Computed values

Fe4Ir4Mn4AlGa3 in P-43m by HSE06 -> density of states within about 0.4 eV of the Fermi level 0.374 states/eV per atom, spin polarisation near the Fermi level -14.24 %, largest spin moment on one atom 4.151 μB